DFT results

We ran r2SCAN+rVV10 on NbVPt4 in Pmmm and found that its density is 16.97 g/cm³, its energy above competing phases is 28 meV/atom, its cohesive energy is 6.71 eV/atom and its states at Fermi level is 0.49 per eV per atom.
When the (10-17) surface of nitratine (nitrate of soda) is calculated with r2SCAN+rVV10, the surface energy is 0.36 J/m2.
When Al2TiO5 (dialuminium titanium pentaoxide) in C2/c is calculated with HSE06, the computed least direct gap is 4.41 eV.
We ran r2SCAN on Zn (zinc metal) in P6_3/mmc and found that its bulk modulus is 69 GPa. As measured, Zn (hcp, P63/mmc) has a bulk modulus of 59.8 GPa.
When Dy4O5Se in P-3m1 is calculated with r2SCAN, the bulk modulus is 140 GPa.
We ran r2SCAN+rVV10 on CsLiTiAs2 in I-4m2 and found that its volume is 26.6 Å³/atom.
When MnO2 (manganese(IV) oxide) in Pbcn is calculated with r2SCAN+U, the net moment is 0.00 μB/atom.
When AlZr4S8 in R-3m is calculated with r2SCAN, the energy of formation is -1.64 eV/atom.
We ran r2SCAN+rVV10 on KTaW6S14 in P-6 and found that its volume is 22.8 Å³/atom.
We ran r2SCAN on the (001) surface of CaThSi2 in C2/c (remark: on (001), next to Ca, Si and Th) and found that its barrier to splitting adsorbed N2 in r2SCAN is 0.56 eV and its energy of N2's fragments side by side in r2SCAN is -3.02 eV.
We ran r2SCAN on Mg4NbRh4Ga in Amm2 and found that its density is 7.14 g/cm³, its energy above competing phases is 29 meV/atom, its cohesive energy is 4.34 eV/atom and its states at Fermi level is 0.40 per eV per atom.
We ran r2SCAN on W2OsN in P6_3/mmc and found that its volume is 12.6 Å³/atom.
When NaIn6Sb6 in R-3m is calculated with r2SCAN+rVV10, the shear modulus is 19 GPa and the Young's modulus is 49 GPa.
We ran HSE06 on rock-salt sodium fluoride and found that its computed least direct gap is 8.73 eV. Experiment gives it a band gap of 11.6 eV (NaCl structure).
When Cd2Zn2AsPI2 in Pc is calculated with r2SCANh, the computed band gap is 2.27 eV.
We ran r2SCAN on Sr4ScIrSb2O12 in R-3 and found that its net moment is 0.00 μB/atom.